Relaxed structures from a DFT study of these cases:
- O on N's site with added H near the interface of Al2SiO5 on GaN(0001)
- O on N's site near the interface of Al2SiO5 on GaN(0001)

They can include metastable forms and reference structures, such as a clean host or a free molecule. Learned potentials proposed many of the starting structures, and made any amorphous part.

A periodic cell (Al30Ga75H4N74O77Si15, charge -1), relaxed in HSE06:
275
Lattice="11.4785 0 0 -0.4415 11.47 0 0.5053 -0.5656 23.5528" pbc="T T T"
N 3.591 0.95 0.008
N 0.461 1.679 0.049
N 0.995 10.155 0.037
N 2.699 3.994 0.079
N 8.08 5.572 0.084
N 10.286 7.865 0.075
N 7.241 8.618 0.05
N 9.382 10.884 0.081
Ga 8.463 0.739 0.501
Ga 5.398 1.516 0.466
Ga 7.577 3.752 0.55
Ga 3.64 7.555 0.546
Ga 4.512 4.535 0.582
Ga 1.422 5.32 0.639
Ga 9.878 6.026 0.63
Ga 6.697 6.842 0.638
Ga 5.851 9.848 0.564
Ga 2.821 10.578 0.58
Ga 2.237 2.219 0.663
Ga 10.688 3.019 0.653
Ga 0.591 8.354 0.667
Ga 8.937 9.098 0.737
Ga -0.33 11.396 0.72
N 5.432 1.472 2.425
N 8.483 0.702 2.481
N 7.608 3.761 2.513
N 4.514 4.519 2.548
N 3.617 7.583 2.531
N 5.853 9.898 2.52
N 2.768 10.647 2.525
N 2.275 2.23 2.569
N 10.691 2.998 2.593
N 1.429 5.321 2.584
N 9.832 6.061 2.582
N 6.725 6.829 2.59
N 0.571 8.357 2.594
N -0.338 11.394 2.631
N 8.95 9.116 2.651
Ga 3.661 0.977 3.114
Ga 6.72 0.202 3.162
Ga 0.535 1.715 3.246
Ga 8.914 2.483 3.178
Ga 5.84 3.245 3.156
Ga 2.752 4.015 3.192
Ga 11.149 4.783 3.222
Ga 8.05 5.545 3.191
Ga 4.944 6.311 3.182
Ga 1.889 7.086 3.245
Ga 10.286 7.84 3.248
Ga 7.154 8.614 3.222
Ga 4.077 9.371 3.185
Ga 9.364 10.913 3.239
Ga 1.03 10.144 3.251
N 3.672 1.071 4.997
N 6.729 0.189 5.122
N 8.93 2.472 5.132
N 5.854 3.261 5.11
N 2.74 4.024 5.145
N 8.056 5.543 5.146
N 4.944 6.314 5.139
N 4.066 9.383 5.127
N 0.542 1.703 5.188
N 11.149 4.769 5.166
N 1.872 7.085 5.19
N 10.284 7.847 5.193
N 7.158 8.612 5.174
N 1.024 10.15 5.182
N 9.382 10.902 5.184
Ga 5.394 1.474 5.748
Ga 0.133 -0.092 5.84
Ga 8.485 0.693 5.793
Ga 2.328 2.221 5.78
Ga 10.696 2.979 5.788
Ga 7.606 3.749 5.765
Ga 4.513 4.522 5.761
Ga 1.438 5.293 5.803
Ga 9.827 6.051 5.78
Ga 6.708 6.814 5.773
Ga 3.643 7.616 5.8
Ga 0.583 8.388 5.838
Ga 8.931 9.111 5.804
Ga 5.801 9.88 5.799
Ga 2.817 10.805 5.909
N 8.486 0.673 7.745
N 5.391 1.446 7.699
N 10.692 2.958 7.739
N 7.597 3.722 7.718
N 4.501 4.488 7.715
N 9.826 6.018 7.724
N 6.702 6.788 7.728
N 11.572 -0.123 7.819
N 2.29 2.194 7.754
N 1.436 5.268 7.752
N 3.643 7.534 7.754
N 0.553 8.333 7.799
N 8.93 9.084 7.762
N 5.804 9.845 7.767
Ga 3.596 0.755 8.2
Ga 6.697 0.182 8.347
Ga 8.045 5.515 8.306
Ga 0.53 1.679 8.393
Ga 8.928 2.461 8.37
Ga 5.81 3.214 8.351
Ga 2.751 3.972 8.383
Ga 11.154 4.74 8.355
Ga 4.943 6.242 8.4
Ga 1.886 7.045 8.415
Ga 10.262 7.794 8.372
Ga 7.158 8.569 8.376
Ga 9.335 10.865 8.434
Ga 4.135 9.203 8.558
Ga 0.857 10.057 8.621
O 2.675 10.362 8.679
N 8.068 5.52 10.233
N 6.7 0.198 10.273
N 3.636 0.905 10.324
N 8.943 2.474 10.334
N 5.816 3.235 10.299
N 11.166 4.731 10.309
N 10.305 7.773 10.314
N 7.165 8.543 10.32
N 0.494 1.663 10.363
N 2.735 3.977 10.353
N 4.944 6.212 10.363
N 1.901 7.034 10.356
N 9.286 10.85 10.414
N 4.156 9.196 10.503
N 0.875 10.119 10.624
Ga 7.588 3.769 10.846
Ga 9.822 6.004 10.848
Ga 5.368 1.436 10.909
Ga 2.3 2.157 10.856
Ga 6.717 6.752 10.883
Ga 8.417 0.704 10.963
Ga 10.699 2.981 10.969
Ga 4.496 4.461 11.028
Ga 1.435 5.265 10.96
Ga 0.567 8.268 11.016
Ga 8.925 9 11.007
Ga 5.88 9.859 10.956
Ga 2.812 10.557 10.997
Ga 11.447 -0.075 11.099
Ga 3.66 7.462 11.17
H 9.068 8.678 12.5
O 6.036 10.384 12.648
O 2.221 2.093 12.735
O 7.56 3.824 12.698
O 9.785 5.658 12.7
O 6.848 6.405 12.677
O 8.335 1.09 12.837
O 5.442 1.815 12.783
O 0.982 8.087 12.824
O 3.267 10.469 12.834
O 11.062 0.387 12.933
O 11.085 3.146 12.884
O 4.151 4.145 12.909
O 1.179 5.414 12.868
O 3.576 7.001 12.94
Al 7.087 2.258 13.404
Al 0.615 1.782 13.51
Al 11.128 4.815 13.484
Al 8.185 5.418 13.498
Al 3.853 2.238 13.582
Al 2.122 6.637 13.796
Al 9.49 0.204 13.897
O 8.163 10.091 14.028
Si 6.479 10.079 14.122
Si 0.568 8.786 14.226
Al 6.352 7.035 14.276
Si 2.87 10.798 14.335
Si 4.262 4.765 14.432
O 1.344 10.175 14.444
O 10.509 8.843 14.504
O 3.444 0.895 14.634
O 8.126 7.029 14.618
O 5.961 8.646 14.623
O 5.545 5.598 14.833
O 8.746 4.48 14.88
Al 8.842 8.622 14.855
O 7.097 2.399 15.079
O 4.085 3.248 15.124
O 2.936 5.491 15.111
O 1.17 7.521 15.136
O 6.518 -0.291 15.197
O 0.773 1.719 15.186
O 11.188 5.239 15.264
O 9.71 0.76 15.479
O 3.563 10.289 15.811
Si 9.761 4.755 16.024
O 8.62 9.223 16.426
Al 0.097 6.743 16.458
Al 5.604 -0.369 16.644
Al 1.067 0.822 16.563
Si 6.666 2.436 16.574
Al 3.624 2.397 16.726
O 5.303 1.517 16.837
O 10.1 3.366 16.845
O 0.765 10.574 16.87
Al 9.485 1.373 17.019
O 1.772 3.497 16.954
Al 2.775 5.031 16.958
O 9.701 6.108 16.957
O 6.589 3.886 17.221
O 2.692 0.972 17.287
O 1.462 6.16 17.44
O 11.168 8.141 17.429
Al 2.659 10.63 17.355
O 7.77 1.618 17.534
Al 11.711 3.236 17.677
O 3.996 3.875 17.745
O 3.89 6.606 17.692
O 6.712 6.773 17.752
Si 8.15 9.698 17.838
O 6.542 10.13 17.78
O 11.309 1.389 17.872
Si 0.402 9.424 17.973
O 9.371 -0.283 18.236
Al 8.435 6.733 18.231
O 2.034 9.051 18.174
O 4.21 10.792 18.194
Al 2.414 7.318 18.449
Si 5.315 6.891 18.526
Al 5.545 4.08 18.593
O 8.453 8.439 18.822
O 11.321 4.105 19.124
Al 10.756 0.157 19.247
Al 5.435 10.05 19.207
O 11.259 10.209 19.201
O 8.845 5.312 19.27
O 4.961 8.299 19.267
Al 7.544 1.746 19.396
O 9.176 2.548 19.433
O 6.202 2.831 19.642
Si 9.78 4.089 19.645
O 5.363 5.581 19.551
O 7.101 0.102 19.981
O 2.067 6.982 20.058
O 10.691 0.914 20.894
O 5.356 10.023 21.062
O 1.743 -0.361 21.3
O 7.679 2.017 21.335
O 1.426 2.586 21.315
O 10.148 3.817 21.272
O 2.319 4.747 21.311
O 9.394 7.311 21.315
O 6.353 7.505 21.349
O 8.04 9.847 21.334
O 4.616 2.661 21.409
O 2.927 9.059 21.367
Al 9.447 2.155 21.538
Si 6.251 2.967 21.512
O 6.706 4.508 21.495
Al 5.664 5.889 21.52
O 0.29 6.043 21.484
Si 2.412 6.375 21.504
O 4.048 6.692 21.505
Al 4.606 8.446 21.539
O 0.233 8.66 21.46
Si 6.76 10.798 21.469
Al 0.469 4.25 21.601
Al 7.93 8.138 21.708
Al 0.835 1.007 21.753
Al 3.055 3.236 21.793
Si 1.519 9.606 21.822
Si 10.877 7.331 21.875
H 4.042 0.381 22.543
H 8.545 5.025 22.619
H 9.89 10.234 22.618
N 7.187 -0.33 23.232
N 9.47 1.948 23.43
N 6.322 2.718 23.403
N 2.315 6.545 23.371
N 11.693 4.189 23.527
N 5.477 5.737 23.533
N 4.634 8.756 23.489

A periodic cell (Al30Ga75H4N74O77Si15, charge -1), relaxed in HSE06:
275
Lattice="11.4785 0 0 -0.4415 11.47 0 0.5053 -0.5656 23.5528" pbc="T T T"
N 3.588 0.925 0.017
N 0.469 1.663 0.049
N 7.239 8.601 0.036
N 0.996 10.136 0.033
N 2.696 3.965 0.08
N 8.076 5.55 0.067
N 10.282 7.845 0.055
N 9.381 10.869 0.064
Ga 8.459 0.724 0.489
Ga 5.389 1.494 0.48
Ga 7.574 3.731 0.542
Ga 3.637 7.532 0.53
Ga 10.687 3.002 0.642
Ga 4.51 4.515 0.574
Ga 1.419 5.297 0.627
Ga 9.874 6.005 0.61
Ga 6.697 6.822 0.621
Ga 0.586 8.33 0.648
Ga 5.853 9.834 0.552
Ga 2.82 10.557 0.585
Ga 2.244 2.193 0.681
Ga 8.936 9.081 0.717
Ga -0.334 11.38 0.708
N 8.474 0.688 2.467
N 5.403 1.446 2.457
N 7.6 3.739 2.505
N 4.513 4.497 2.54
N 3.617 7.556 2.518
N 5.853 9.88 2.512
N 2.761 10.616 2.546
N 2.291 2.193 2.601
N 10.69 2.98 2.582
N 1.427 5.294 2.573
N 9.827 6.037 2.562
N 6.725 6.808 2.572
N 0.563 8.328 2.577
N 8.948 9.098 2.629
N -0.346 11.377 2.622
Ga 6.719 0.186 3.157
Ga 3.652 0.931 3.173
Ga 0.528 1.7 3.242
Ga 8.911 2.466 3.169
Ga 5.836 3.227 3.155
Ga 2.753 3.997 3.189
Ga 11.144 4.765 3.211
Ga 8.048 5.523 3.178
Ga 4.948 6.286 3.167
Ga 1.886 7.059 3.225
Ga 10.275 7.814 3.227
Ga 7.158 8.591 3.201
Ga 4.089 9.332 3.157
Ga 1.001 10.111 3.219
Ga 9.351 10.896 3.22
N 6.725 0.179 5.12
N 3.638 0.937 5.14
N 8.927 2.461 5.125
N 5.838 3.228 5.114
N 2.746 3.988 5.146
N 8.052 5.523 5.135
N 4.951 6.287 5.126
N 4.082 9.342 5.13
N 0.54 1.694 5.186
N 11.146 4.757 5.155
N 1.873 7.06 5.17
N 10.273 7.827 5.172
N 7.162 8.591 5.153
N 0.992 10.118 5.176
N 9.369 10.888 5.165
Ga 2.766 10.62 5.729
Ga 11.576 -0.088 5.825
Ga 8.486 0.688 5.789
Ga 5.401 1.453 5.768
Ga 2.31 2.209 5.801
Ga 10.688 2.975 5.785
Ga 7.601 3.735 5.761
Ga 4.513 4.505 5.766
Ga 1.434 5.27 5.791
Ga 9.82 6.035 5.775
Ga 6.712 6.797 5.764
Ga 3.646 7.561 5.787
Ga 0.56 8.337 5.821
Ga 8.93 9.098 5.793
Ga 5.837 9.867 5.78
N 8.492 0.687 7.742
N 5.38 1.456 7.721
N 10.697 2.974 7.738
N 7.602 3.733 7.717
N 4.502 4.506 7.722
N 1.435 5.279 7.742
N 9.831 6.036 7.721
N 6.704 6.796 7.718
N 3.644 7.563 7.739
N 8.934 9.093 7.75
N 5.822 9.868 7.74
N 11.568 -0.096 7.795
N 2.301 2.199 7.774
N 0.573 8.36 7.778
O 2.753 10.615 7.771
Ga 6.716 0.195 8.349
Ga 8.052 5.532 8.306
Ga 3.649 0.973 8.427
Ga 0.521 1.694 8.402
Ga 8.936 2.472 8.372
Ga 5.828 3.249 8.359
Ga 2.749 4.008 8.39
Ga 11.153 4.756 8.356
Ga 4.949 6.27 8.397
Ga 1.889 7.058 8.395
Ga 10.273 7.819 8.364
Ga 7.163 8.576 8.359
Ga 4.113 9.283 8.45
Ga 9.341 10.868 8.43
Ga 0.937 10.122 8.509
N 8.073 5.546 10.236
N 6.712 0.225 10.275
N 8.948 2.491 10.337
N 5.815 3.261 10.31
N 11.167 4.752 10.312
N 1.9 7.047 10.331
N 10.312 7.808 10.307
N 7.145 8.564 10.301
N 3.638 0.91 10.384
N 0.499 1.687 10.37
N 2.739 3.997 10.364
N 4.94 6.252 10.361
N 4.074 9.293 10.389
N 9.308 10.856 10.417
N 0.977 10.164 10.511
Ga 7.598 3.792 10.85
Ga 9.83 6.035 10.849
Ga 5.406 1.466 10.944
Ga 2.28 2.201 10.896
Ga 6.717 6.775 10.886
Ga 5.854 9.883 10.902
Ga 8.44 0.718 10.964
Ga 10.697 3.005 10.979
Ga 4.497 4.499 11.039
Ga 1.432 5.292 10.959
Ga 0.586 8.31 10.959
Ga 8.913 9.014 11.004
Ga 11.48 -0.064 11.073
Ga 3.642 7.509 11.12
Ga 2.815 10.587 11.117
H 8.994 8.632 12.49
O 6.001 10.339 12.617
O 7.569 3.838 12.703
O 9.792 5.678 12.702
O 6.845 6.413 12.678
O 8.334 1.096 12.838
O 5.449 1.828 12.807
O 2.226 2.103 12.761
O 0.977 8.166 12.776
O 11.071 0.391 12.926
O 11.097 3.166 12.895
O 4.155 4.164 12.921
O 1.182 5.455 12.866
O 3.569 7.07 12.902
O 3.298 10.456 12.89
Al 7.104 2.275 13.413
Al 0.607 1.789 13.524
Al 11.137 4.839 13.485
Al 8.192 5.436 13.498
Al 3.859 2.253 13.605
Al 2.142 6.666 13.784
Al 9.492 0.205 13.89
O 8.14 10.106 14.008
Si 6.456 10.082 14.099
Si 0.556 8.819 14.194
Al 6.357 7.048 14.277
Si 4.271 4.777 14.444
Si 2.867 10.81 14.38
O 10.498 8.883 14.47
O 1.337 10.203 14.451
O 8.13 7.043 14.615
O 5.958 8.653 14.633
O 3.45 0.908 14.654
O 5.551 5.613 14.841
Al 8.835 8.642 14.833
O 8.749 4.494 14.88
O 7.106 2.41 15.086
O 4.087 3.264 15.139
O 2.946 5.518 15.103
O 1.155 7.542 15.094
O 6.48 -0.282 15.165
O 0.775 1.725 15.198
O 11.193 5.252 15.265
O 9.709 0.765 15.472
O 3.555 10.292 15.839
Si 9.765 4.764 16.024
Al 0.103 6.756 16.438
O 8.629 9.246 16.406
Al 5.612 -0.366 16.645
Al 1.071 0.827 16.575
Si 6.667 2.441 16.578
Al 3.625 2.406 16.74
O 5.303 1.523 16.836
O 10.104 3.373 16.841
O 0.777 10.584 16.881
Al 9.486 1.375 17.015
O 1.776 3.512 16.954
Al 2.781 5.045 16.959
O 9.703 6.116 16.956
O 6.592 3.889 17.226
O 2.693 0.985 17.306
O 1.468 6.182 17.422
O 11.171 8.154 17.403
Al 2.662 10.643 17.387
O 7.769 1.612 17.529
Al 11.714 3.242 17.673
O 3.893 6.606 17.689
O 6.715 6.772 17.742
O 3.998 3.883 17.752
Si 8.151 9.704 17.82
O 6.54 10.133 17.759
O 11.309 1.392 17.872
Si 0.402 9.427 17.972
O 9.368 -0.278 18.228
Al 8.437 6.731 18.225
O 2.033 9.057 18.189
O 4.218 10.805 18.206
Al 2.42 7.324 18.448
Si 5.322 6.891 18.52
Al 5.549 4.076 18.599
O 8.452 8.443 18.8
O 11.32 4.101 19.126
Al 10.751 0.156 19.243
Al 5.446 10.053 19.206
O 11.247 10.204 19.198
O 8.84 5.304 19.261
O 4.967 8.301 19.255
Al 7.542 1.732 19.39
O 9.173 2.539 19.421
O 5.372 5.581 19.546
O 6.196 2.813 19.637
Si 9.774 4.081 19.64
O 7.095 0.084 19.968
O 2.069 6.961 20.049
O 10.689 0.904 20.89
O 5.354 10.012 21.061
O 1.74 -0.377 21.296
O 7.677 1.995 21.326
O 1.423 2.568 21.303
O 10.139 3.805 21.265
O 2.324 4.726 21.304
O 9.393 7.306 21.292
O 6.352 7.492 21.338
O 8.035 9.839 21.327
O 4.611 2.631 21.405
O 0.238 8.642 21.448
O 2.929 9.046 21.357
Al 9.445 2.142 21.533
Si 6.244 2.941 21.509
O 6.697 4.484 21.487
Al 5.665 5.874 21.511
O 0.284 6.022 21.464
Si 2.417 6.354 21.494
O 4.05 6.68 21.495
Al 4.606 8.435 21.534
Si 6.756 10.79 21.466
Al 0.467 4.232 21.583
Al 7.929 8.128 21.696
Al 0.835 0.991 21.751
Al 3.051 3.21 21.791
Si 1.521 9.589 21.815
Si 10.876 7.313 21.855
H 4.039 0.359 22.552
H 8.54 4.998 22.601
H 9.889 10.224 22.6
N 7.181 -0.342 23.23
N 9.47 1.931 23.42
N 6.318 2.692 23.4
N 2.314 6.523 23.357
N 11.692 4.17 23.509
N 5.475 5.715 23.52
N 4.631 8.738 23.487

A periodic cell (Al30Ga75H4N74O77Si15, net moment 1 μB), relaxed in HSE06:
275
Lattice="11.4785 0 0 -0.4415 11.47 0 0.5053 -0.5656 23.5528" pbc="T T T"
N 3.587 0.925 0.033
N 7.237 8.602 0.049
N 0.995 10.137 0.047
N 0.468 1.664 0.062
N 2.696 3.965 0.091
N 8.075 5.551 0.079
N 10.283 7.846 0.069
N 9.38 10.871 0.077
Ga 8.459 0.726 0.493
Ga 5.387 1.494 0.49
Ga 7.573 3.732 0.545
Ga 3.636 7.534 0.533
Ga 10.685 3.004 0.645
Ga 4.509 4.515 0.58
Ga 1.419 5.298 0.631
Ga 9.873 6.006 0.615
Ga 6.695 6.823 0.626
Ga 5.851 9.834 0.558
Ga 2.818 10.556 0.592
Ga 2.242 2.194 0.689
Ga 0.586 8.331 0.657
Ga 8.936 9.082 0.724
Ga -0.334 11.381 0.716
N 8.472 0.689 2.476
N 5.401 1.446 2.472
N 7.599 3.74 2.514
N 3.616 7.558 2.531
N 5.851 9.88 2.525
N 2.292 2.193 2.613
N 10.689 2.98 2.59
N 4.511 4.497 2.551
N 1.427 5.295 2.582
N 9.826 6.038 2.571
N 6.723 6.808 2.583
N 0.562 8.331 2.59
N 8.947 9.099 2.639
N 2.759 10.617 2.56
N -0.346 11.379 2.634
Ga 6.718 0.187 3.162
Ga 3.649 0.932 3.18
Ga 0.526 1.702 3.245
Ga 8.91 2.467 3.171
Ga 5.836 3.229 3.158
Ga 2.752 3.998 3.191
Ga 11.143 4.766 3.212
Ga 8.046 5.524 3.18
Ga 4.947 6.286 3.169
Ga 1.885 7.06 3.229
Ga 10.273 7.814 3.23
Ga 7.157 8.591 3.203
Ga 4.087 9.334 3.161
Ga 0.999 10.113 3.224
Ga 9.349 10.898 3.222
N 6.723 0.181 5.128
N 8.925 2.463 5.129
N 5.836 3.229 5.12
N 8.049 5.524 5.139
N 4.949 6.288 5.131
N 4.078 9.345 5.142
N 3.636 0.936 5.154
N 0.538 1.695 5.192
N 2.745 3.988 5.152
N 11.144 4.758 5.159
N 1.871 7.061 5.177
N 10.271 7.829 5.178
N 7.159 8.592 5.158
N 0.991 10.121 5.187
N 9.367 10.89 5.17
Ga 2.763 10.62 5.725
Ga 11.572 -0.086 5.824
Ga 8.485 0.691 5.79
Ga 5.402 1.456 5.77
Ga 2.307 2.212 5.802
Ga 10.686 2.978 5.785
Ga 7.6 3.736 5.762
Ga 4.512 4.507 5.767
Ga 1.432 5.269 5.791
Ga 9.818 6.035 5.774
Ga 6.711 6.798 5.764
Ga 3.644 7.56 5.789
Ga 0.557 8.336 5.821
Ga 8.927 9.099 5.792
Ga 5.838 9.868 5.781
N 8.493 0.688 7.743
N 5.379 1.454 7.723
N 10.696 2.975 7.737
N 7.6 3.732 7.718
N 4.501 4.507 7.723
N 1.434 5.276 7.741
N 9.831 6.037 7.719
N 6.702 6.798 7.718
N 3.64 7.566 7.739
N 8.932 9.095 7.749
N 5.819 9.872 7.741
N 11.572 -0.095 7.794
N 2.301 2.196 7.776
N 0.575 8.362 7.778
O 2.749 10.617 7.777
Ga 8.051 5.532 8.306
Ga 6.719 0.197 8.351
Ga 3.652 0.981 8.428
Ga 0.518 1.699 8.4
Ga 8.935 2.475 8.374
Ga 5.826 3.252 8.362
Ga 2.749 4.009 8.393
Ga 11.151 4.757 8.357
Ga 4.948 6.271 8.4
Ga 1.887 7.053 8.395
Ga 10.27 7.819 8.362
Ga 7.161 8.576 8.36
Ga 9.341 10.869 8.428
Ga 4.119 9.278 8.451
Ga 0.928 10.12 8.506
N 8.071 5.546 10.233
N 6.711 0.226 10.273
N 8.947 2.492 10.336
N 5.813 3.262 10.309
N 11.166 4.753 10.308
N 1.895 7.048 10.326
N 10.308 7.809 10.299
N 7.141 8.566 10.3
N 3.637 0.908 10.377
N 0.499 1.69 10.363
N 2.738 4 10.362
N 4.937 6.255 10.36
N 4.069 9.297 10.381
N 9.308 10.858 10.409
N 0.977 10.167 10.493
Ga 5.407 1.467 10.945
Ga 2.28 2.204 10.894
Ga 7.597 3.793 10.854
Ga 9.828 6.036 10.85
Ga 6.717 6.775 10.889
Ga 5.852 9.885 10.905
Ga 8.439 0.719 10.966
Ga 10.697 3.007 10.981
Ga 4.496 4.501 11.046
Ga 1.428 5.294 10.963
Ga 0.58 8.311 10.954
Ga 8.91 9.015 11.001
Ga 11.478 -0.059 11.064
Ga 3.635 7.51 11.118
Ga 2.812 10.588 11.119
H 9.013 8.643 12.485
O 5.998 10.343 12.616
O 7.569 3.833 12.703
O 9.792 5.674 12.696
O 6.847 6.409 12.676
O 8.339 1.092 12.834
O 5.452 1.824 12.802
O 2.23 2.092 12.752
O 0.962 8.178 12.761
O 11.077 0.385 12.912
O 11.103 3.163 12.887
O 4.155 4.16 12.92
O 1.179 5.454 12.864
O 3.56 7.07 12.894
O 3.292 10.445 12.883
Al 7.108 2.27 13.418
Al 0.611 1.784 13.523
Al 11.133 4.836 13.492
Al 8.195 5.433 13.503
Al 3.862 2.244 13.608
Al 2.149 6.65 13.793
Al 9.496 0.195 13.889
O 8.141 10.098 14.002
Si 6.456 10.078 14.098
Si 0.552 8.815 14.188
Al 6.358 7.042 14.279
Si 4.277 4.765 14.449
O 1.336 10.196 14.449
Si 2.867 10.799 14.38
O 10.495 8.878 14.472
O 3.452 0.897 14.645
O 8.131 7.037 14.614
O 5.955 8.648 14.623
O 5.558 5.603 14.836
Al 8.835 8.636 14.842
O 8.769 4.485 14.872
O 7.112 2.407 15.089
O 4.091 3.253 15.139
O 2.952 5.511 15.104
O 1.156 7.535 15.081
O 6.485 -0.286 15.166
O 0.782 1.724 15.194
O 11.198 5.251 15.268
O 9.716 0.763 15.466
O 3.557 10.286 15.836
Si 9.771 4.761 16.029
Al 0.105 6.757 16.438
O 8.619 9.245 16.408
Al 5.617 -0.371 16.649
Al 1.08 0.837 16.579
Si 6.678 2.44 16.584
O 5.314 1.52 16.841
Al 3.639 2.405 16.751
O 10.108 3.375 16.853
O 0.781 10.592 16.883
Al 9.494 1.361 17.015
O 1.774 3.513 16.968
Al 2.781 5.044 16.969
O 9.702 6.116 16.956
O 6.601 3.888 17.231
O 2.703 0.987 17.305
O 1.469 6.185 17.422
O 11.172 8.161 17.392
Al 2.665 10.643 17.386
O 7.781 1.615 17.537
Al 11.713 3.246 17.693
O 3.894 6.608 17.698
O 4.007 3.886 17.752
O 6.713 6.773 17.75
Si 8.152 9.703 17.826
O 6.541 10.134 17.767
O 11.31 1.394 17.878
Si 0.405 9.431 17.969
O 9.375 -0.28 18.228
Al 8.436 6.732 18.228
O 2.034 9.058 18.189
O 4.22 10.802 18.207
Si 5.321 6.893 18.531
Al 2.419 7.327 18.452
Al 5.557 4.08 18.603
O 8.455 8.443 18.807
O 11.321 4.1 19.15
Al 10.756 0.153 19.249
Al 5.446 10.055 19.214
O 11.253 10.202 19.202
O 8.841 5.309 19.269
O 4.968 8.301 19.274
Al 7.541 1.731 19.397
O 9.169 2.543 19.453
O 6.197 2.815 19.646
O 5.373 5.582 19.557
Si 9.772 4.087 19.656
O 7.099 0.081 19.976
O 2.071 6.963 20.054
O 10.69 0.903 20.898
O 5.352 10.017 21.074
O 1.742 -0.374 21.312
O 7.668 1.986 21.343
O 1.421 2.569 21.317
O 10.135 3.815 21.284
O 2.324 4.727 21.316
O 9.394 7.303 21.309
O 8.035 9.84 21.345
O 4.61 2.624 21.419
O 6.35 7.491 21.353
O 2.927 9.043 21.374
Al 9.441 2.146 21.531
Si 6.241 2.938 21.515
O 6.692 4.481 21.503
Al 5.661 5.873 21.515
O 0.298 6.031 21.482
Si 2.409 6.356 21.501
O 4.046 6.68 21.511
Al 4.606 8.434 21.536
O 0.234 8.648 21.463
Si 6.756 10.791 21.476
Al 0.467 4.234 21.587
Al 7.928 8.127 21.705
Al 0.833 0.993 21.76
Al 3.051 3.209 21.8
Si 1.52 9.591 21.826
Si 10.877 7.317 21.868
H 4.039 0.361 22.567
H 8.54 4.999 22.613
H 9.889 10.225 22.613
N 7.179 -0.344 23.246
N 9.468 1.933 23.426
N 6.316 2.691 23.417
N 2.314 6.523 23.373
N 11.691 4.172 23.52
N 5.474 5.715 23.534
N 4.63 8.74 23.5
